We ran DFT (r2SCAN) on In4Ta3NbO16 (C2) (remark: doubtful) and found that its harmonic average of the effective mass of holes over crystal directions is 3.242 m₀.
We ran HSE06+D3(BJ) on C substituting for B (site 2 of 2) in BS2 (P21/c) (1 in 8) (remark: doubtful: it includes the strain energy of another functional's geometry) and found that its substitution energy is 3.41 eV.